Simulation summary

LaAg2AlPb (space group I4mm), 1/1 superlattice by PET-OMat-S (machine-learned potential) → formation enthalpy -0.32 eV per atom
MgAsP (space group I212121), 1 + 1 superlattice by DFT (r2SCAN) → formation enthalpy -0.43 eV per atom
Ag2ZnGeTe4 (space group I-4) by DFT (r2SCAN) → formation enthalpy -0.22 eV per atom
FeCoNi2 (space group P4/mmm) by TPSS (remark: doubtful: it includes the strain energy of another functional's geometry) → formation enthalpy -0.07 eV per atom